DFT results

| crystal | space group | theory | remark | result | expt. |
|---|---|---|---|---|---|
| SrCuZnGa | R3m | r2SCAN | metallic, and in good metals electrons carry most of the heat | electronic thermal conductivity by Wiedemann Franz at 300 K 26 W/(m K); bulk over shear modulus 2.12; longitudinal sound speed 4.03 km/s; transverse sound speed 2.17 km/s; mean sound speed 2.42 km/s; Debye temperature 258 K; minimum lattice thermal conductivity 0.60 W/(m K) | - |
| Mo2RhPt | Pmm2 | r2SCAN | metallic, and in good metals electrons carry most of the heat | electronic thermal conductivity by Wiedemann Franz at 300 K 63 W/(m K); bulk over shear modulus 1.83; longitudinal sound speed 6.08 km/s; transverse sound speed 3.42 km/s; mean sound speed 3.80 km/s; Debye temperature 461 K; minimum lattice thermal conductivity 1.2 W/(m K) | - |
| HfRuIrIn | F-43m | r2SCAN | metallic, and in good metals electrons carry most of the heat | electronic thermal conductivity by Wiedemann Franz at 300 K 52 W/(m K); bulk over shear modulus 1.92; longitudinal sound speed 4.98 km/s; transverse sound speed 2.76 km/s; mean sound speed 3.08 km/s; Debye temperature 359 K; minimum lattice thermal conductivity 0.90 W/(m K) | - |
| Ti₂Ta₂In | I4/mmm | r2SCAN | metallic, and in good metals electrons carry most of the heat | electronic thermal conductivity by Wiedemann Franz at 300 K 23 W/(m K); bulk over shear modulus 1.99; longitudinal sound speed 4.68 km/s; transverse sound speed 2.57 km/s; mean sound speed 2.86 km/s; Debye temperature 324 K; minimum lattice thermal conductivity 0.79 W/(m K) | - |
| CaRu₂Ge₂B | P4/mmm | r2SCAN | metallic, and in good metals electrons carry most of the heat | electronic thermal conductivity by Wiedemann Franz at 300 K (PBEsol) 18 W/(m K); bulk over shear modulus 1.66; longitudinal sound speed 6.14 km/s; transverse sound speed 3.55 km/s; mean sound speed 3.94 km/s; Debye temperature 467 K; minimum lattice thermal conductivity 1.2 W/(m K) | - |
| LaMgPd₂Ge₂ | P3̄m1 | r2SCAN | metallic, and in good metals electrons carry most of the heat | electronic thermal conductivity by Wiedemann Franz at 300 K 14 W/(m K); bulk over shear modulus 2.34; longitudinal sound speed 4.62 km/s; transverse sound speed 2.41 km/s; mean sound speed 2.69 km/s; Debye temperature 298 K; minimum lattice thermal conductivity 0.72 W/(m K) | - |
| Sc₃TlB | Pm3̄m | r2SCAN | metallic, and in good metals electrons carry most of the heat | electronic thermal conductivity by Wiedemann Franz at 300 K 9.1 W/(m K); bulk over shear modulus 1.35; longitudinal sound speed 5.36 km/s; transverse sound speed 3.27 km/s; mean sound speed 3.62 km/s; Debye temperature 394 K; minimum lattice thermal conductivity 0.89 W/(m K) | - |
| Bi₄Sb₃Te | Pm | r2SCAN+rVV10 | metallic, and in good metals electrons carry most of the heat | electronic thermal conductivity by Wiedemann Franz at 300 K (r2SCAN) 7.7 W/(m K); bulk over shear modulus 2.79; longitudinal sound speed 2.65 km/s; transverse sound speed 1.30 km/s; mean sound speed 1.46 km/s; Debye temperature 137 K; minimum lattice thermal conductivity 0.29 W/(m K) | - |
| Pd₂AuAl | P4/mmm | r2SCAN | metallic, and in good metals electrons carry most of the heat | electronic thermal conductivity by Wiedemann Franz at 300 K 120 W/(m K); bulk over shear modulus 2.45; longitudinal sound speed 4.77 km/s; transverse sound speed 2.45 km/s; mean sound speed 2.74 km/s; Debye temperature 330 K; minimum lattice thermal conductivity 0.88 W/(m K) | - |
| Zr₂AgAl₃ | R3̄m | r2SCAN | metallic, and in good metals electrons carry most of the heat | electronic thermal conductivity by Wiedemann Franz at 300 K 18 W/(m K); bulk over shear modulus 1.56; longitudinal sound speed 6.26 km/s; transverse sound speed 3.69 km/s; mean sound speed 4.08 km/s; Debye temperature 465 K; minimum lattice thermal conductivity 1.1 W/(m K) | - |
| Ni₃Cu | P4/mmm | r2SCAN | metallic, and in good metals electrons carry most of the heat | electronic thermal conductivity by Wiedemann Franz at 300 K (PBEsol) 90 W/(m K); bulk over shear modulus 2.24; longitudinal sound speed 5.93 km/s; transverse sound speed 3.14 km/s; mean sound speed 3.51 km/s; Debye temperature 474 K; minimum lattice thermal conductivity 1.4 W/(m K) | - |
| SmRhSn | P-62m | r2SCAN | metallic, and in good metals electrons carry most of the heat | electronic thermal conductivity by Wiedemann Franz at 300 K 9.8 W/(m K); bulk over shear modulus 3.62; longitudinal sound speed 4.01 km/s; transverse sound speed 1.80 km/s; mean sound speed 2.03 km/s; Debye temperature 217 K; minimum lattice thermal conductivity 0.55 W/(m K) | - |
| Ti₂NbSnN | Cmcm | r2SCAN | metallic, and in good metals electrons carry most of the heat | electronic thermal conductivity by Wiedemann Franz at 300 K 15 W/(m K); bulk over shear modulus 2.98; longitudinal sound speed 5.71 km/s; transverse sound speed 2.75 km/s; mean sound speed 3.09 km/s; Debye temperature 371 K; minimum lattice thermal conductivity 1.0 W/(m K) | - |
| V₂CrFe | Fm3̄m | r2SCAN | metallic, and in good metals electrons carry most of the heat | electronic thermal conductivity by Wiedemann Franz at 300 K (PBEsol) 53 W/(m K); bulk over shear modulus 1.18; longitudinal sound speed 5.93 km/s; transverse sound speed 3.74 km/s; mean sound speed 4.12 km/s; Debye temperature 525 K; minimum lattice thermal conductivity 1.4 W/(m K) | - |
| SrPtAl3 | I4mm | r2SCAN | metallic, and in good metals electrons carry most of the heat | electronic thermal conductivity by Wiedemann Franz at 300 K 52 W/(m K); bulk over shear modulus 1.98; longitudinal sound speed 4.83 km/s; transverse sound speed 2.66 km/s; mean sound speed 2.96 km/s; Debye temperature 321 K; minimum lattice thermal conductivity 0.75 W/(m K) | - |
| Zr₂PS₂ | R3̄m | r2SCAN+rVV10 | metallic, and in good metals electrons carry most of the heat | electronic thermal conductivity by Wiedemann Franz at 300 K (r2SCAN) 7.1 W/(m K); bulk over shear modulus 1.65; longitudinal sound speed 4.63 km/s; transverse sound speed 2.68 km/s; mean sound speed 2.97 km/s; Debye temperature 321 K; minimum lattice thermal conductivity 0.73 W/(m K) | - |
| AuIn2 | Fm-3m | r2SCAN | metallic, and in good metals electrons carry most of the heat | electronic thermal conductivity by Wiedemann Franz at 300 K 94 W/(m K); bulk over shear modulus 3.10; longitudinal sound speed 3.11 km/s; transverse sound speed 1.48 km/s; mean sound speed 1.66 km/s; Debye temperature 173 K; minimum lattice thermal conductivity 0.41 W/(m K) | Debye temperature 187 K |
| L12 NbRu₃ | - | r2SCAN | metallic, and in good metals electrons carry most of the heat | electronic thermal conductivity by Wiedemann Franz at 300 K 56 W/(m K); bulk over shear modulus 2.15; longitudinal sound speed 6.42 km/s; transverse sound speed 3.44 km/s; mean sound speed 3.85 km/s; Debye temperature 469 K; minimum lattice thermal conductivity 1.2 W/(m K) | - |
| Ti4AlSnC2 | P-6m2 | r2SCAN | metallic, and in good metals electrons carry most of the heat | electronic thermal conductivity by Wiedemann Franz at 300 K 48 W/(m K); bulk over shear modulus 1.30; longitudinal sound speed 7.55 km/s; transverse sound speed 4.66 km/s; mean sound speed 5.14 km/s; Debye temperature 629 K; minimum lattice thermal conductivity 1.6 W/(m K) | - |
| TaAu₂ | I4/mmm | r2SCAN | metallic, and in good metals electrons carry most of the heat | electronic thermal conductivity by Wiedemann Franz at 300 K 71 W/(m K); bulk over shear modulus 3.32; longitudinal sound speed 3.74 km/s; transverse sound speed 1.73 km/s; mean sound speed 1.95 km/s; Debye temperature 224 K; minimum lattice thermal conductivity 0.60 W/(m K) | - |
| Sr₂Pd₃P₃ | Immm | r2SCAN | metallic, and in good metals electrons carry most of the heat | electronic thermal conductivity by Wiedemann Franz at 300 K 15 W/(m K); bulk over shear modulus 2.05; longitudinal sound speed 5.08 km/s; transverse sound speed 2.76 km/s; mean sound speed 3.08 km/s; Debye temperature 343 K; minimum lattice thermal conductivity 0.82 W/(m K) | - |
| HfZr₅ | P6/mmm | r2SCAN | metallic, and in good metals electrons carry most of the heat | electronic thermal conductivity by Wiedemann Franz at 300 K 19 W/(m K); bulk over shear modulus 1.82; longitudinal sound speed 4.76 km/s; transverse sound speed 2.68 km/s; mean sound speed 2.98 km/s; Debye temperature 313 K; minimum lattice thermal conductivity 0.70 W/(m K) | - |
| La₂Ru₂Zn₃ | C2/m | r2SCAN | metallic, and in good metals electrons carry most of the heat | electronic thermal conductivity by Wiedemann Franz at 300 K 8.4 W/(m K); bulk over shear modulus 3.02; longitudinal sound speed 3.97 km/s; transverse sound speed 1.90 km/s; mean sound speed 2.14 km/s; Debye temperature 234 K; minimum lattice thermal conductivity 0.59 W/(m K) | - |
| CsC₈ (cesium graphite) | P6/mmm | r2SCAN | metallic, and in good metals electrons carry most of the heat | electronic thermal conductivity by Wiedemann Franz at 300 K 58 W/(m K); bulk over shear modulus 1.50; longitudinal sound speed 8.07 km/s; transverse sound speed 4.79 km/s; mean sound speed 5.31 km/s; Debye temperature 652 K; minimum lattice thermal conductivity 1.7 W/(m K) | CsC8 (phase not stated): Debye temperature 342.1 K (calorimetric, low-temperature specific heat) |
| YNi2Ga5 | Immm | r2SCAN | metallic, and in good metals electrons carry most of the heat | electronic thermal conductivity by Wiedemann Franz at 300 K 49 W/(m K); bulk over shear modulus 2.05; longitudinal sound speed 4.98 km/s; transverse sound speed 2.71 km/s; mean sound speed 3.02 km/s; Debye temperature 357 K; minimum lattice thermal conductivity 0.91 W/(m K) | - |
| Ti₂Nb₂C₃ | C2/m | r2SCAN | metallic, and in good metals electrons carry most of the heat | electronic thermal conductivity by Wiedemann Franz at 300 K 26 W/(m K); bulk over shear modulus 1.63; longitudinal sound speed 8.00 km/s; transverse sound speed 4.65 km/s; mean sound speed 5.15 km/s; Debye temperature 670 K; minimum lattice thermal conductivity 1.8 W/(m K) | - |
| LaRh₂B₂C | I4/mmm | r2SCAN | metallic, and in good metals electrons carry most of the heat | electronic thermal conductivity by Wiedemann Franz at 300 K 46 W/(m K); bulk over shear modulus 3.18; longitudinal sound speed 5.89 km/s; transverse sound speed 2.77 km/s; mean sound speed 3.12 km/s; Debye temperature 395 K; minimum lattice thermal conductivity 1.2 W/(m K) | - |
| ZrTiPt | Imma | r2SCAN | metallic, and in good metals electrons carry most of the heat | electronic thermal conductivity by Wiedemann Franz at 300 K 13 W/(m K); bulk over shear modulus 2.08; longitudinal sound speed 5.20 km/s; transverse sound speed 2.81 km/s; mean sound speed 3.14 km/s; Debye temperature 357 K; minimum lattice thermal conductivity 0.88 W/(m K) | - |
| Mg₄PtCu | I422 | r2SCAN | metallic, and in good metals electrons carry most of the heat | electronic thermal conductivity by Wiedemann Franz at 300 K 95 W/(m K); bulk over shear modulus 2.36; longitudinal sound speed 4.59 km/s; transverse sound speed 2.39 km/s; mean sound speed 2.67 km/s; Debye temperature 302 K; minimum lattice thermal conductivity 0.75 W/(m K) | - |
| V₃Ru | Cmcm | r2SCAN | metallic, and in good metals electrons carry most of the heat | electronic thermal conductivity by Wiedemann Franz at 300 K 69 W/(m K); bulk over shear modulus 2.49; longitudinal sound speed 6.78 km/s; transverse sound speed 3.47 km/s; mean sound speed 3.89 km/s; Debye temperature 490 K; minimum lattice thermal conductivity 1.4 W/(m K) | - |
| Hf₃ZrSn₂C₂ | P3m1 | r2SCAN | metallic, and in good metals electrons carry most of the heat | electronic thermal conductivity by Wiedemann Franz at 300 K 43 W/(m K); bulk over shear modulus 1.58; longitudinal sound speed 5.04 km/s; transverse sound speed 2.95 km/s; mean sound speed 3.27 km/s; Debye temperature 375 K; minimum lattice thermal conductivity 0.90 W/(m K) | - |
| TiNbWAl | P4mm | r2SCAN | metallic, and in good metals electrons carry most of the heat | electronic thermal conductivity by Wiedemann Franz at 300 K 13 W/(m K); bulk over shear modulus 2.31; longitudinal sound speed 5.50 km/s; transverse sound speed 2.88 km/s; mean sound speed 3.22 km/s; Debye temperature 377 K; minimum lattice thermal conductivity 0.97 W/(m K) | - |